amorphous In-Zn-O with In:Zn = 1:2, Zn atom (bonded to 4 O; 3.10 Å from the defect) at an O vacancy (charge +2; the missing O was bonded to 2 In and 2 Zn; nearest metals Zn at 2.2 Å, In at 2.5 Å, In at 2.6 Å, Zn at 2.7 Å and Zn at 3.1 Å) / HSE06 on r2SCAN geometries (remark: such values missed their lab check; a learned potential made the glass; the sign means little, as η is near 1) / C_Q(⁶⁷Zn) 17.2 MHz
amorphous Ga-Zn-O with Ga:Zn = 1:5, Zn atom (bonded to 4 O; 2.71 Å from the defect) (the higher in coupling of 2 such) at an O vacancy (charge +2; the missing O was bonded to 1 Ga and 2 Zn; nearest metals Ga at 2.4 Å, Zn at 2.7 Å, Zn at 2.7 Å, Zn at 2.7 Å and Zn at 2.8 Å) / LAK on r2SCAN geometries (remark: such values missed their lab check; a learned potential made the glass) / C_Q(⁶⁷Zn) 26.3 MHz
amorphous In-Zn-O with In:Zn = 1:5, Zn atom (bonded to 4 O; 3.45 Å from the defect) at an O vacancy (charge +2; the missing O was bonded to 4 Zn; nearest metals Zn at 1.9 Å, Zn at 1.9 Å, Zn at 2.1 Å, Zn at 2.3 Å and Zn at 3.4 Å) / LAK on r2SCAN geometries (remark: such values missed their lab check; a learned potential made the glass; includes a lasting rearrangement of the glass) / C_Q(⁶⁷Zn) -23.9 MHz